DFT results

With HSE06, we obtain for the (110) surface of NbMo2 [I4/mmm] (13.4 Å film) (remark: doubtful: it includes the strain energy of another functional's geometry) a specific surface energy of 3.08 J m-2.